DFT results

rhombohedral Ag3Au2Bi (R32) by PET-OMat-S (machine-learned potential) → volume 20.0 Å³/atom
monoclinic NaSb(001) surface (P21/c), 11.0 Å thick film by HSE06@PBE → electron affinity 2.46 eV
fluorite-type Al2Cu (Fm-3m), (111) surface, 9.9 Å film by r2SCAN → density of states within about 0.2 eV of the Fermi level 0.498 states/eV per atom
Bi2ZnS4 (I-42d) by PBE → hole mass (harmonic mean over directions) 2.427 m_e
Hf2SeTe3 (P3m1) by optB88-vdW → density of states within about 0.4 eV of the Fermi level 0.357 states/eV per atom
orthorhombic Mg5O6Zn (Amm2) by PBEsol → lattice constant a 4.219 Å, lattice constant b 3.492 Å, lattice constant c 18.10 Å
triclinic magnesium metasilicate (MgSiO3) (P-1), Li_Mg, on 1 of 6 sublattice sites by PBE → lattice constant a 2.901 Å, lattice constant b 5.662 Å, lattice constant c 6.571 Å, mean distance from the doped site to its 6 nearest neighbours 2.147 Å, change in volume per atom 0.307 %
trigonal Ge2Sc2Te5 (P-3m1), neutral Cu_i, pure-element reservoirs, 36-atom supercell by rev-vdW-DF2 → formation energy 0.66 eV